reaction AlH2(CH3)* → AlH(CH3)* + H* on Al-terminated D023-ZrAl3(110) by harmonic transition-state theory on optB88-vdW//rev-vdW-DF2 (remark: the same calculation in rev-vdW-DF2 missed its lab check on barriers) => log10 of the forward rate constant in s⁻¹ (200 °C) 10.2, log10 of the forward rate constant in s⁻¹ (300 °C) 10.9, log10 of the forward rate constant in s⁻¹ (400 °C) 11.3, log10 of the backward rate constant in s⁻¹ (300 °C, per site at unit coverages) 12.0, log10 of the reaction probability per collision from the gas (300 °C) 0.0
TiN (titanium nitride) in Fm-3m, A step (close-packed, with a square microfacet) on the Ti-ended (111) surface, unreconstructed, one layer high, from the vicinal (223) surface with terraces 12.0 Å wide, second lowest-energy edge termination in PBEsol at midway chemical potentials, whose least coordinated atom is Ti with 3 neighbours, with 0.33 more N atoms per period than the crystal and its terraces would have by GGA-PBEsol (remark: such dipoles came out smaller than the few measured ones) => step dipole moment per period (positive if it lowers the work function) 0.458 D
amorphous SiO2 presenting 1.4 free OH per nm², ligand transfer O* + TaF5 → O-TaF4* + F*, which hands F to a top Si atom (originally bonded to 4 O), 1.45 nm² cell by r2SCAN+rVV10 (remark: one patch of a glass that a learned potential made; other bonds change too; the site is in a strained three-membered ring; the surface is metastable, as it has a lower form) => zero-point correction to the reaction energy (from the separated reactants to the product) 0.03 eV
Cr at the Σ3 (111)[1-10] symmetric tilt grain boundary of bcc Mo, one solute atom per 0.69 nm² by RPBE (remark: the same calculation in r2SCAN missed its lab check) => segregation energy from a substitutional site in bulk Mo (negative if bound) (most stable site) -0.58 eV
yttrium aluminum garnet (YAG), silver substituting for yttrium (Ag_Y) by DD-RSH-CAM => zero phonon line (electron capture at charge -1) 4.34 eV, relaxation energy (electron capture at charge -1) 1.42 eV, mean phonon energy (electron capture at charge -1) 65 meV, lower bound on the Huang Rhys factor (electron capture at charge -1) 21.8, classical barrier to nonradiative capture (electron capture at charge -1) 1.51 eV, emission peak if radiative (electron capture at charge -1) 2.92 eV
TiC (titanium carbide) in Fm-3m, rhodium diffusion by exchange with a vacancy, on C's site, paired with a vacancy of C by PBEsol on r2SCAN geometries (remark: not checked against measurements) => solute-vacancy binding energy (positive if they attract) 0.46 eV
amorphous InGaZnO4 (cooled at 3 K/ps), Zn atom (bonded to 5 O; to 4 O without the defect; 3.99 Å from the defect) at interstitial H (charge +1; as a hydroxyl; nearest metals Ga at 2.3 Å, Ga at 2.6 Å, In at 2.8 Å, Zn at 2.9 Å and In at 3.0 Å) by r²SCAN (remark: not checked against measurements; a learned potential made the glass; includes a lasting rearrangement of the glass; without the cell's charged background, about 0.2 eV higher per unit of positive charge; with the core hole its sign may differ) => initial-state Zn 1s binding-energy shift (relative to its element's mean in the defect-free film) -0.23 eV, initial-state Zn 1s binding-energy shift (relative to the same atom without the defect) -0.47 eV
splitting of chemisorbed AlH(CH2CHCH2) into adsorbed Al(CH2CHCH2) and a hydrogen adatom on Al-terminated Ni2Al3(10-11) by harmonic transition-state theory on rev-vdW-DF2 (remark: this method missed its lab check on barriers) => log10 of the forward rate constant in s⁻¹ (200 °C) 9.7, log10 of the forward rate constant in s⁻¹ (300 °C) 10.3, log10 of the forward rate constant in s⁻¹ (400 °C) 10.8, log10 of the backward rate constant in s⁻¹ (300 °C, per site at unit coverages) 10.9
TS3 (Ge(OH)3-OGe(OH)3 + HF, Ge–O cleavage path, GeO2 cluster model, aq.), 2 further explicit waters, etchant at 1 mol/L, associative path; at this point: Ge-O breaks by ωB97M-V/SMD//B3LYP-D4 (remark: the vibrations don't confirm a saddle) => Ge-O Wiberg bond order (bond to the leaving group) 0.16, intrinsic atomic orbital charge on the central Ge 1.82 e, intrinsic atomic orbital charge on the leaving O -0.83 e
product adduct in the gas-phase ligand-exchange reaction of Al(C2H5)Cl2 with Zn(C2H5)2 to give Al(C2H5)2Cl and Zn(C2H5)Cl, singlet by r2SCAN-D4//ωB97X-D3(BJ) (remark: not checked against measurements) => enthalpy at 298 K relative to the separated reactants -116.2 kJ/mol
NbN (niobium nitride) in P-6m2, nickel substituting for niobium (Ni_Nb), rich limits set by the pure elements or spontaneous vacancies, ignoring other compounds by PBEsol on r2SCAN geometries (remark: not checked against measurements) => solution energy (Nb-rich, Ni from bulk Ni) 3.46 eV, solution energy (N-rich, Ni from bulk Ni) 0.80 eV
amorphous gallium-zinc oxide (2:1 Ga:Zn), O atom (bonded to 2 Ga and 1 Zn at 1.79 to 1.94 Å), defect-free, quenched sample 8 by r²SCAN (remark: such values missed their lab check; a learned potential made the glass) => quadrupole coupling C_Q of ¹⁷O 5.10 MHz, field-gradient asymmetry η 0.45